First-principles data

CdMgSSe (space group P3m1), (11-20) surface, 6.3 Å film
functional: PBE
calculated smallest direct gap: 2.473 eV

vacancy-ordered double perovskite Rb2TeCl6(111) surface (space group Fm-3m, cubic), 6.1-Å-thick slab
functional: LDA
electron affinity: 3.62 eV

Zr2CN(10-10) surface (space group R-3m, rhombohedral), 3.8-Å-thick slab
functional: PBE
surface energy: 2.48 J/m2

Cu4SnAs10 (space group R3m, rhombohedral), Pt incorporated on the Cu sublattice (4-fold site), substituted fraction x = 1/8
functional: PBE
remark: doubtful
substitution energy: -0.04 eV

NaY2CuS4 (space group Cmcm, orthorhombic)
functional: r²SCAN+D3(BJ)-ATM
hole mass (harmonic mean over directions): 0.744 m_e

ScIn4GaN6 (space group P3m1), Sn substituting for In (site 2 of 4), 1 in 12
functional: PET-MAD-S 1.6 (machine-learned potential)
substitution energy: -0.31 eV

rock-salt VC (space group Fm-3m), (001) surface, 18.5 Å film
functional: revPBE
density of states within about 0.2 eV of the Fermi level: 0.544 states/eV per atom

ordered Cd0.75Mg0.25Se (space group R-3m, rhombohedral), neutral Se vacancy (next to 6 Cd), 32-atom cell, chemical potentials of the pure elements
functional: optB86b-vdW
remark: doubtful: it includes the strain energy of another functional's geometry
defect formation energy: 2.03 eV

ordered Ta0.75Nb0.25C (space group Cmmm, orthorhombic), neutral C vacancy (next to 1 Nb and 5 Ta), supercell of 32 atoms
functional: PBE
density of states within about 0.4 eV of the Fermi level: 0.334 states/eV per atom

Na3VO4 (space group I-42m, tetragonal), neutral vanadium on the Na site (site 1 of 2), (001)-oriented, in-plane biaxial strain of +2.4%, supercell size 32 atoms
functional: PBEsol
net spin moment of the cell: 4 μB
largest spin moment on one atom: 1.631 μB

orthorhombic FeTe2(001) surface, 3.8-Å-thick slab
functional: PBEsol
mean distance to the nearest neighbour: 2.388 Å
distance between the film's outermost nuclei: 2.437 Å
shortest distance between two atoms: 2.388 Å

PtAu2Cu9(0001) surface (space group P-3m1, trigonal), 19.2-Å-thick slab
functional: PBEsol
mean distance to the nearest neighbour: 2.581 Å
distance between the film's outermost nuclei: 17.21 Å
shortest distance between two atoms: 2.552 Å